methyl-terminated amorphous SiO2 with residual OH (2.8 Si-CH3 and 1.4 OH per nm²), a model of SiOCH, reaction O-H* + MoCp2H2 → O-MoH2(C5H5)* + CpH (MoCp2H2 = bis(cyclopentadienyl)dihydridomolybdenum), supercell area of 1.45 nm² / r2SCAN+rVV10 (remark: one patch of a glass that a learned potential made; the slab may have a lower form) / length of the new Mo-O bond in the product: 1.89 Å